First-principles data

* monoclinic Tl2HgCl8 (No. 12): r²SCAN+rVV10 magnetization M 0.00 μB/atom
* BaMnCuAs2 (P4/nmm): DFT-r2SCAN magnetization M 0.00 μB/atom
* tetragonal Ba2MoO4 (No. 139): r²SCAN+rVV10 magnetization M 0.00 μB/atom
* Bi7Ga16AsS32 (I4): r²SCANh magnetization M 0.00 μB/atom
* monoclinic Ba2WO3F4 (No. 9): DFT-r2SCAN magnetization M 0.00 μB/atom
* tetragonal Ta8W (No. 139): r²SCAN+rVV10 magnetization M 0.00 μB/atom
* tavorite-type NaFe(SO4)F: r²SCAN+U magnetization M 0.00 μB/atom
* orthorhombic bismuth tantalate (No. 60): DFT-r2SCAN magnetization M 0.00 μB/atom
* orthorhombic Ba2ReN3 (No. 64): DFT-r2SCAN magnetization M 0.00 μB/atom
* V3Zn (Pm-3n): OFR2 magnetization M 0.00 μB/atom
* tetragonal In8As7PS32 (No. 82): HSEsol magnetization M 0.00 μB/atom
* SmOI (P4/nmm): r²SCAN+rVV10 (remark: 4f moments left out) magnetization M 0.00 μB/atom
* Cu3ZrSe3 (R-3): r²SCAN+rVV10 (remark: the magnetic order is undecided) magnetization M 0.14 μB/atom
* orthorhombic VMo5 (No. 65): DFT (LDA) magnetization M 0.00 μB/atom
* tetragonal Sr2MgTeO6: DFT-r2SCAN magnetization M 0.00 μB/atom
* orthorhombic chromium(II) orthosilicate (No. 70): r²SCANh magnetization M 0.00 μB/atom